- KCuH₃ (#194): PET-OMat-S (machine-learned potential) softest optical mode frequency at q = 0 (negative if unstable) 75.70 cm^-1
- TiPd₅Si (#123): PET-OMat-S (machine-learned potential) softest optical mode frequency at q = 0 (negative if unstable) 101.0 cm^-1